Calculated properties

HSE06-D3(BJ)//r2SCAN+rVV10 with a CCSD(T) cluster correction run on (101) α-cristobalite SiO2 bearing 4.9 NH2 groups per nm², etch step (*O)2Si(OH)2 + H2O(g) → (*O)Si(OH)3 + *OH (H2O breaking the Si-O back bond; once the site has reacted with 1 H2O), 1.63 nm² cell (remark: not checked against measurements; the surface is metastable, as it has a lower form) finished: pre-reaction adsorption energy (negative = favorable) = -0.47 eV, reaction energy from separated reactants to product = 0.16 eV
HSE06-D3(BJ)//r2SCAN+rVV10 with a ωB97M-V cluster correction run on F-Ge(100) surface (2×1, 1 F on each dimer atom), etch step (*Ge)2GeF2 + H2O(g) → (*Ge)GeF2(OH) + *GeH (H2O breaking the Ge-Ge back bond; once the site has reacted with 1 F2), 1.28 nm² cell (remark: not checked against measurements) finished: pre-reaction adsorption energy (negative = favorable) = -0.73 eV, reaction energy from separated reactants to product = 0.08 eV
rev-vdW-DF2//r2SCAN+rVV10 run on β-Si3N4(0001) with 6.0 NH2 and 6.0 NH per nm², reaction N-H* + SiH3Cl → N-SiH3* + HCl (first ligand exchange), 1.50 nm² cell (remark: not checked against measurements) finished: adsorption energy prior to reaction (negative values indicate binding) = -0.41 eV, reaction energy after byproduct desorption, relative to the separated reactants = 0.18 eV, reaction energy ΔEr before product desorption, referenced to the separated reactants = -0.05 eV, E_des of the gas-phase product = 0.23 eV
rev-vdW-DF2//r2SCAN+rVV10 run on clean (0001) facet of α-Al2O3, ligand transfer O* + Hacnac → O-H* + acnac* (acnac = 4-iminopent-2-en-2-olate), which hands acnac to a top Al atom (originally bonded to 3 O), 1.37 nm² cell (remark: not checked against measurements) finished: pre-reaction adsorption energy, negative for a bound state = -2.28 eV, reaction energy from the separated reactants to the product = -2.65 eV, ΔE_rxn from separated reactants to product, lowest-energy surface structure found = -2.78 eV
RPBE//r2SCAN+rVV10 run on hydroxylated monoclinic HfO2(001), with 7.6 bridging OH per nm², reaction O-H* + Zr(NMe2)4 → O-Zr(NMe2)3* + HNMe2 (first ligand exchange), 1.06 nm² cell (remark: not checked against measurements; crowded by its periodic images) finished: adsorption energy prior to reaction (negative values indicate binding) = 1.54 eV
HSE06-D3(BJ)//r2SCAN+rVV10 run on (2×1) reconstruction of clean Si(001), reaction H2O(g) → OH* + H* (dissociative adsorption) at facing atoms of two dimer rows (bare Si and bare Si), 2.36 nm² cell (remark: not checked against measurements) finished: adsorption energy prior to reaction (negative values indicate binding) = -0.89 eV